Calculated properties

Q: What does LAK on r2SCAN geometries give for a Zn atom (bonded to 4 O at 1.93 to 2.05 Å) in InGaZnO4 in a low-density amorphous state at 5.53 g/cm³ (defect-free, melt-quenched sample 5) (remark: such values missed their lab check; a learned potential made the glass)?
A: The C_Q(⁶⁷Zn) is 19.7 MHz.